## O interstitial near the amorphous Al2O3/amorphous InGaZn4O7 interface, 2.5 Å into the amorphous InGaZn4O7 from interface 2, bonded to 3 In at charge 0, bonded to 3 In at charge -2
TASK results
remark: one site in one model; a metastable level in HSE06; the glass itself may hold the carrier; includes a wider rearrangement of the stack; not converged with the cell's size; the same calculation in HSE06 missed its lab check
ε(-1/-2) − E_VBM, a-InGaZn4O7: 0.51 eV

## an O vacancy with added 2 H near the interface of amorphous HfO2 on amorphous InGaZn4O7, 1.0 Å into the amorphous HfO2 from interface 1
HSE06 hybrid DFT results
remark: one site in one model; one charge is only metastable; a nearby site is lower; a lower state of another sort isn't counted; this method missed its lab check
ε(+2/+1) − E_VBM, a-InGaZn4O7: 4.74 eV